formula, symmetry, system, functional, remark, result, experimental value
FeSe (iron selenide), -, "phosphorus replacing selenium (PSe) in a sheet, 5.56% P-doped", GGA-PBEsol, doubtful, geometric thickness (center to center of the outermost atoms) 2.789 Å; mean dopant-site bond length (CN = 4) 2.172 Å; change in the in-plane area per atom -0.242 %, -
tetragonal AgSbTeSe, I4̄m2, -, r²SCAN, -, crystal density 6.990 g/cc; avg. NN distance r_NN 2.859 Å; length of lattice vector a 5.965 Å; lattice parameter c 11.65 Å; average distance from Te to its 6 nearest neighbors 2.991 Å; average distance from Se to its 6 nearest neighbors 2.929 Å, -
ScSb₃Se₂Te₄, -, two-dimensional (2D) nanosheet, WC, doubtful, ionization potential (IP) 4.90 eV, -
tetragonal TaAs (tantalum arsenide), I4₁md, "(100) surface, 3.4 Å thick film", GGA-PBE, -, ionization potential (IP) 4.90 eV, -
orthorhombic ordered Mg₀.₈Cd₀.₂O, Immm, -, SevenNet-0 (machine-learned potential), -, Voigt–Reuss–Hill shear modulus 71.69 GPa; Hill-averaged Young's modulus 185.2 GPa; Poisson's ratio ν_H in the Hill approximation 0.291; isotropic aggregate V_P 7.304 km/s; polycrystalline transverse sound velocity 3.962 km/s; elastic-constant Debye temperature T_D 600.5 K, -
anti-Ruddlesden-Popper Ca₄P₂O, -, "(100) surface, 6.8 Å thick film", PET-MAD-S 1.6 (machine-learned potential), -, surface formation energy 1.14 J m-2, -
monoclinic PtNi₃ intermetallic, C2/m, -, GGA-PBE, -, formation energy per atom -0.06 eV per atom, -
monoclinic InGaAlP₃ (indium gallium aluminum phosphide), Cm, "(010) surface, 4.0 Å thick film", HSE06@PBE, -, calculated minimum direct energy gap 2.879 eV, -
rhombohedral InAlO₃ (indium aluminum oxide), R32, "cadmium replacing aluminum (CdAl), 12.5% Cd-doped", PBE+D3(BJ), -, calculated largest gap near E_F 2.043 eV; calculated E_gap (HOMO-LUMO) 0.000 eV, -
MnFe intermetallic, -, "(101) surface slab, ~8 Å thick ({111} of the parent cubic lattice)", GGA-PBEsol, doubtful, WF 5.09 eV, -
rhombohedral ordered In₀.₅Ga₀.₅Se, R3m, "two-dimensional (2D) nanosheet, 2 monolayers", PBE+D3(BJ), -, harmonic average of the effective mass of holes over crystal directions 1.875 m0, -
monoclinic ordered GeSe₀.₅Te₀.₅, Cm, "(010) surface, 12.1 Å thick film", DFT-LDA, -, ionization potential (IP) 5.11 eV, -
AsI3, P-31m, "sheet, 4 layers", PBE+D3(BJ), -, ionization potential (IP) 6.02 eV, -
cubic CsRbSnBr₆ (cesium rubidium tin bromide), F4̄3m, "neutral rubidium vacancy (VRb), 36-atom supercell", GGA-PBEsol, -, total magnetic moment per cell 0.958 μ_B; largest on-site spin moment 0.031 μ_B, -
hexagonal Na₃Bi, P6₃/mmc, -, r²SCAN, -, length of lattice vector a 6.969 Å; lattice parameter c 5.601 Å, "a = 5.459, c = 9.674 Å (Na3As type)"
monoclinic ordered Ta₀.₇₅Nb₀.₂₅As₀.₂₅P₀.₇₅, Cm, -, r²SCAN, -, average distance from Nb to its 6 nearest neighbors 2.556 Å; average distance from Ta to its 6 nearest neighbors 2.556 Å, -